CdNiS₂ (P3m1), gallium-for-cadmium substitution, 11.1% Ga-doped by PBE → a-axis length 3.861 Å, c 6.384 Å, average nearest-neighbor distance at the 4-coordinate dopant site 2.311 Å, ΔV_atom/V_atom -1.400 %
InGaZnO₄ (R3m) by MACE-MPA-0+D3(BJ) (machine-learned potential) → volume per atom 12 A^3/atom